crystal & symmetry & system & theory & result \\
\hline
monoclinic YNb & Cm & - & GGA-PBE & cell parameter a 9.313 Å; lattice parameter b 6.001 Å; lattice parameter c 6.039 Å; mass density 6.152 g/cm^3; average nearest-neighbor distance 2.903 Å; lattice parameter β (conventional cell) 119.3 degrees \\
orthorhombic Ga$_3$AsSb$_2$ & Imm2 & -0.8% uniaxial strain along [100] & PET-OMAD-S (machine-learned potential) & mean atomic volume 26 Å^3/atom \\
monoclinic Sc$_3$BN$_4$ & Pm & - & r²SCAN & hole effective mass (harmonic mean over directions) 1.102 m0 \\
orthorhombic CoPt$_2$Ni & Pmmm & - & DFT-LDA & DOS within ~0.2 eV of E$_F$ 1.223 states/eV per atom; average band velocity magnitude at E$_F$ 2.962 10⁵ m/s; near-E$_F$ spin polarization -52.63 %; highest spin moment of any atom 1.886 μ_B \\